Computed values

1. Zr2Ru3IrSi3 (Amm2): PBEsol electron-phonon coupling constant λ 0.430, electrons' mean free path at 300 K 3.415 nm
2. Pt2Zn2Si (P-3m1), on the lattice of Pt2Zn2Ge: PBEsol phonon-limited resistivity at 300 K 14 μΩ cm